Simulation summary

* La₆Al₂O (Fm3̄m), V_La[0] center, 36-atom cell, chemical potentials of the pure elements: MACE-MPA-0 (machine-learned potential) E_form 0.90 eV
* (001) rock-salt GaTe surface (Fm3̄m), film thickness 11.6 Å: r²SCAN electronic density of states near the Fermi level (within about 0.2 eV) 0.342 states/eV per atom